DFT results

Crystal, Symmetry, Case, Theory, Result
In₂AlP₃, #164, "(0001) biaxial strain, ε = -1%", r2SCAN, basal-plane resistivity due to electron-phonon scattering at 300 K 55.48 μΩ cm; phonon-limited resistivity along the c axis at 300 K 57.94 μΩ cm; electron-phonon coupling constant λ 1.113; electronic MFP λ_e (T = 300 K) 2.580 nm
MgHgTe2, Pmn21, -, HSE06, calculated band gap 1.30 eV
BaMgS2, Cmcm, -, DD-RSH-CAM, calculated band gap 3.91 eV
HfZrCN, #31, in the HfMoCN lattice, r²SCAN+D3(BJ), DOS within ~0.2 eV of E_F 0.226 states/eV per atom